Formula; Space group; Case; Theory; Remark; Result
ordered In0.5Al0.5P; Pmmn, orthorhombic; -; optB86b-vdW; doubtful: it includes the strain energy of another functional's geometry; formation energy per atom -0.2 eV atom⁻¹
SrPd4O8; R-3m, rhombohedral; -; rMS-RPBEl; -; density of states N(E) averaged over approximately EF ± 0.4 eV 0.775 states/eV per atom
In2Al2N3P; Cm, monoclinic; -; r²SCAN+D3(BJ)-ATM; doubtful: the gap is so narrow that the bands may be crossed or inverted; calculated minimum direct energy gap 0.125 eV
Sn7Ge3PbSi; P3m1; -; HSE06; -; formation energy per atom 0.1 eV atom⁻¹
PtHgF6; R-3, rhombohedral; -; revM11; -; calculated band-gap energy 9.8 eV
Ca3N2; P-3m1, trigonal; -; PBEsol; -; atomic volume 17 Å^3/atom
TiV2Mo; Fm-3m, cubic; -; LDA+SOC; -; density of states N(E) averaged over approximately EF ± 0.2 eV 1.788 states/eV per atom
Bi2OS2; Ibam, orthorhombic; applied [100]–[001] shear of +3%; PBEsol; -; "E(ε) − E(0) 1.295 meV per atom; stress in shear 0.672 GPa"
ordered Mg0.25Cd0.25Zn0.5Se; P-42m, tetragonal; -; SevenNet-0 (machine-learned potential); -; atomic volume 26 Å^3/atom
Sc2Co3PtAg2; Fmmm, orthorhombic; -; r²SCAN+rVV10; -; formation energy per atom -0.2 eV atom⁻¹
Ni2CuAl3; Cmmm, orthorhombic; -; r2SCAN; without LO-TO splitting; highest phonon wavenumber at q = 0 (without LO–TO splitting) 350 cm-1
ordered Ga0.5Al0.5N; Pmmn, orthorhombic; -3% biaxial strain in (100), no Poisson relaxation; HSE06; -; calculated band-gap energy 3.9 eV
BeCdSeTe; Pmm2, orthorhombic; ε_[001] = +1.5%, uniaxial; PBEsol; -; "E(ε) − E(0) 0.880 meV per atom; uniaxial tensile stress (negative in compression) 0.782 GPa"
BSi2As; I-42d, tetragonal; -; PET-OMAD-S (machine-learned potential); -; lowest zone-center optical phonon frequency (negative if imaginary) 142.9 cm-1
CuBS2; I-42d; +1.5% uniaxial strain along [001]; PBEsol; without LO-TO splitting; highest phonon wavenumber at q = 0 (without LO–TO splitting) 651 cm-1
RbZnBiF6; P312, trigonal; -; PBEsol; -; "lowest zone-center optical phonon frequency (negative if imaginary) -43.52 cm-1; average electronic part of the relative permittivity 2.312; n_avg (long-wavelength limit, mean over directions) 1.521; birefringence (ne − no) -0.119"